Task: estimate the r2SCAN shifted to the HSE06 gap result for La2 S6 Ti1 V1 (P21/c).
Answer: refractive index at long wavelengths 3.22, electronic permittivity 10.4, refractive index at 589 nm 1.73, birefringence at long wavelengths 0.190, birefringence at 589 nm 1.183 and onset of direct absorption at 1 per μm 1.37 eV

Q: What does DFT-r2SCAN give for CaMgIr2Ga2 (P-3m1)?
A: The interband ε2 (3 eV) is 8.0 and the interband ε2 (5 eV) is 5.7.

Task: estimate the r2SCAN+rVV10 shifted to the HSE06 gap result for Li1 Nb1 S4 Tl2 (Fddd).
Answer: refractive index at long wavelengths 2.49, electronic permittivity 6.19, refractive index at 589 nm 2.68, birefringence at long wavelengths 0.103, birefringence at 589 nm 0.135 and Abbe number 9.4

Q: What does r2SCAN+rVV10 give for F5 H1 Pb1 (C2/c)?
A: The electron mass (at 14° from c) is 0.64 m_e, the electron mass (at 14° from the normal to the bc plane) is 0.69 m_e and the electron mass (along b) is 0.91 m_e.

Task: estimate the r2SCAN+rVV10 result for Np2 Rb3 S6 U1 (C2/m).
Answer: formation energy -1.9 eV per atom

Q: What does DFT-r2SCAN give for Am6 O12 Pu1 (R-3)?
A: The magnetisation is 1.55 T and the spin polarisation at Fermi level is 100 %.

Task: estimate the DFT-r2SCAN result for MgNiCu2 (P4/mmm).
Answer: width of hyperbolic range 0.00 eV and mean interband ε2 from 800 to 2500 nm 34

Q: What does r2SCAN+rVV10 give for Ba1 Cl1 N1 Sr1 (R-3m)?
A: The distance to the next valence band is 0.01 eV.

Q: What does DFT-r2SCAN give for Ca3 In3 Ni1 Si2 (P-62m)?
A: The interband ε2 (3 eV) is 17 and the interband ε2 (5 eV) is 5.4.

Task: estimate the r2SCAN+rVV10 result for Ca2 Sc1 Te4 Y1 (P2/m).
Answer: interband ε2 (0.5 eV) 1.5, interband ε2 (0.75 eV) 1.3, interband ε2 (1 eV) 6.2, interband ε2 (1.25 eV) 4.7, interband ε2 (1.5 eV) 3.3 and interband ε2 (2 eV) 1.8

Q: What does r2SCAN+rVV10 give for Bi4 Ca1 Y3 (P2/c)?
A: The field gradient Vzz (Ca) is 0.02 ×10²¹ V/m².

Q: What does DFT-r2SCAN give for Cu1 F5 Li2 (C2/c)?
A: The distance to the next valence band of its spin is 0.00 eV.

Task: estimate the r2SCAN+rVV10 result for La1 S4 Ta1 (I41/amd).
Answer: electron mass (in the ab plane) 1.1 m_e and electron mass (along c) 0.44 m_e

Q: What does DFT-r2SCAN give for Ge1 Ir3 Mg2 (R-3m)?
A: The states at the Fermi level per eV per atom of its element (Ir 5d) is 1.17, the states at the Fermi level per eV per atom of its element (Ge 4s) is 0.11 and the states at the Fermi level per eV per atom of its element (Ge 4p) is 0.28.

Task: estimate the DFT-r2SCAN result for S8 Yb1 Zr4 (R-3m).
Answer: permittivity at 633 nm (ε1) 5.1 and permittivity at 633 nm (ε2) 0.80

Task: estimate the DFT-r2SCAN result for MgNb2Rh3Bi3 (Cc).
Answer: field gradient Vzz (Mg) -0.39 ×10²¹ V/m², field gradient's asymmetry (Mg) 0.17, quadrupole coupling size (Mg) 1.86 MHz and highest NQR line (Mg) 0.553 MHz